{"compound": "Hg3In2S6", "space_group": "P3m1", "system": "ε_[11-20] = +2%, uniaxial", "method": "vdW-DF2", "V/N [A^3/atom]": 28.6}